{"compound": "orthorhombic Co3Fe3Ga2", "space_group": "No. 47", "method": "DFT (r2SCAN)", "hyperbolic bandwidth [eV]": 0.00, "mean imaginary part of the interband dielectric function from 800 to 2500 nm": 38}
{"compound": "tetragonal BiCa5Ir2", "space_group": "No. 140", "method": "DFT (r2SCAN)", "E_form [eV/atom]": -0.61}
{"compound": "rhombohedral GaIr2Sc4Zn", "space_group": "No. 166", "method": "DFT (r2SCAN)", "remark": "metallic, and in good metals electrons carry most of the heat", "Pugh's ratio B/G": 2.44, "longitudinal acoustic velocity [km s⁻¹]": 4.89, "sound velocity vT (shear mode) [km s⁻¹]": 2.52, "mean sound speed [km s⁻¹]": 2.82, "TD [K]": 323, "minimum phonon thermal conductivity [W/mK]": 0.82}
{"compound": "monoclinic C8H22N2O7", "space_group": "No. 4", "method": "r2SCAN+rVV10 shifted to the HSE06 gap", "refractive index in the long-wavelength limit": 1.56, "ε∞": 2.42, "refractive index n (λ = 589 nm)": 1.57, "birefringence Δn at long wavelengths": 0.063, "birefringence at a wavelength of 589 nm": 0.068, "Vd": 63}